Task: estimate the r²SCAN+rVV10 result for AuBiTl2Cl6 (P1).
Answer: field gradient Vzz (Bi) 5.51 ×10²¹ V/m², field gradient's asymmetry (Bi) 0.52, quadrupole coupling size (Bi) 56.2 MHz and highest NQR line (Bi) 9.16 MHz

Task: estimate the r²SCAN result for BaLaZn2Ge2 (P-3m1).
Answer: electrons per atom (filled shells, Zn 3d) 9.9, band centre from the Fermi level (filled shells, Zn 3d) -7.54 eV, electrons per atom (filled shells, Ge 4s) 1.6, band centre from the Fermi level (filled shells, Ge 4s) -8.48 eV, electrons per atom (filled shells, Ge 4p) 3.8 and band centre from the Fermi level (filled shells, Ge 4p) -2.16 eV

Q: What does HSE give for Cd2VO7P (Cm)?
A: The theoretical band gap is 4.41 eV.

Task: estimate the r²SCAN result for PtPd3B2 (Pm).
Answer: bulk modulus 195 GPa

Q: What does r²SCAN give for Os2GdB2 (Fddd)?
A: The quadrupole coupling size (B) is 1.37 MHz and the highest NQR line (B) is 0.728 MHz.

Q: What does r²SCAN give for EuPd(IO3)4 (P1)?
A: The formation energy is -0.72 eV/atom.

Task: estimate the r²SCAN+rVV10 result for TcBaTl2Br8 (P2/m).
Answer: electron mass (at 4° from [101]) 3.3 m_e and electron mass (at 13° from [10−1]) 18 m_e

Task: estimate the r²SCAN result for Al3Pd2Sc2 (C2/m).
Answer: field gradient Vzz (Sc) -2.01 ×10²¹ V/m², field gradient's asymmetry (Sc) 0.54, quadrupole coupling size (Sc) 10.7 MHz, highest NQR line (Sc) 2.22 MHz, field gradient Vzz (Pd) 4.28 ×10²¹ V/m² and field gradient's asymmetry (Pd) 0.90